Calculated properties

Ag5Al3 (P-4m2), neutral Va(Ag) (site 3 of 4), 32-atom cell
functional: r2SCAN
mean radial displacement of the defect's first coordination shell (positive outward): -0.060 Å
maximum change in position of a host atom: 0.131 Å

Ca8Sb6Sr (R-3)
functional: PBEsol
lattice parameter a: 8.975 Å
c: 21.22 Å

Al3InP2Sb2 (R3m)
functional: HSE06
effective mass of electrons: 0.15 mₑ

BaAg2SnS3Se (P1), Hg substituting for Ag (site 2 of 2), 1 in 8
functional: r2SCAN
lattice parameter a: 6.455 Å
cell length b: 6.494 Å
c: 6.564 Å
average bond length at the dopant site (5 nearest neighbors): 2.895 Å
change in cell volume per atom: 0.387 %

Nb5W3 (110) surface (P4/mmm), 4.5 Å film
functional: r2SCAN
surface energy σ: 2.72 J m⁻²

Hf5C4N (C2/m), Zr substituting for Hf (site 1 of 3), 1 in 15
functional: PBEsol
substitutional energy: 0.11 eV

GeRhTe3 (R-3), 2D form, 2 layers
functional: r2SCAN
CBM depth below vacuum: 4.38 eV

MgSe2TeZn2 (Cm)
functional: HSE06
computed energy gap: 2.16 eV

NbW3 (Fm-3m)
functional: r²SCAN+SOC
DOS near E_F (about ±0.2 eV): 0.377 states/eV per atom
average v_F: 7.571 10⁵ m/s

Fe2Mn (001) surface (Fmmm), 11.9 Å film
functional: LDA
remark: doubtful: it includes the strain energy of another functional's geometry
surface energy σ: 3.39 J m⁻²

CuGaSi2Sr (I-4m2), neutral Cu(Si), 25-atom cell
functional: PBEsol
DOS near E_F (about ±0.4 eV): 0.248 states/eV per atom

HfTi4Zn5 (P4/mmm)
functional: r2SCAN
atomic volume: 15.7 Å^3/atom